{"formula": "W₃Mo₅", "sg": "#99", "xc": "HSEsol+SOC", "remark": "doubtful", "density of states within about 0.2 eV of the Fermi level [states/eV per atom]": 0.382}
{"formula": "RuAl₅", "sg": "#47", "xc": "mBEEF", "density of states within about 0.2 eV of the Fermi level [states/eV per atom]": 0.357}